Simulation summary

With rev-vdW-DF2//r2SCAN+rVV10, we obtain for the reaction H* → H(g) (desorption of a radical) at a surface In atom on otherwise clean InP(111)A with the 2×2 reconstruction (with a bare neighbouring P atom, 1.80 nm² surface cell) (remark: not checked against measurements) an energy cost of desorption of 1.52 eV.